Simulation summary

B1 TiC, at 5 GPa by rSCAN => calculated bandgap 0.00 eV
monoclinic Hg2ZnS3 (space group C2, No. 5) by HSE06@PBE => calculated bandgap 2.11 eV
cubic Ga3Li (space group Pm-3m, No. 221) by GGA-PBE => calculated bandgap 0.00 eV
monoclinic WMo6CrN8 (space group Pm, No. 6), biaxially strained by -1% in the (001) plane by GGA-PBE => calculated bandgap 0.00 eV
AgInBi (space group Imm2), +2% uniaxial strain along [010] by r²SCAN => calculated bandgap 0.00 eV
tetragonal Y2RuFeSi2 (space group P-4m2, No. 115) by TPSS => calculated bandgap 0.00 eV
Ge2Sc2Te5 (space group P-3m1), -1% biaxial strain in the (0001) plane by HSE => calculated bandgap 0.93 eV
monoclinic HfNb2N3 (space group P2/m, No. 10) by revTPSS => calculated bandgap 0.00 eV
Hf2VN3 (space group P-3m1) by WC (remark: doubtful) => calculated bandgap 0.00 eV
WMoSe4, sheet, +0.75% uniaxial strain in its plane, at right angles to a shortest lattice vector by GFN1-xTB (tight binding) => calculated bandgap 1.60 eV
tetragonal FePd3Cu3Al (space group P-4m2, No. 115) by SCAN => calculated bandgap 0.00 eV
monoclinic Zn2SSe (space group Cm, No. 8) by HSE06@PBE => calculated bandgap 2.79 eV
Li2NbBiO6 (space group R-3), +0.75% uniaxial strain along [0001] by GLLB-SC => calculated bandgap 3.06 eV
orthorhombic Ga5AlAs6 (space group C222, No. 21) by GGA-PBE => calculated bandgap 0.40 eV
trigonal VBr2 (space group P-3m1, No. 164) by DFT-LDA (remark: not the ground state) => calculated bandgap 0.79 eV
cubic Mg2Si by GGA-PBE => calculated bandgap 0.20 eV [experiment: band gap = 0.77 eV (cubic)]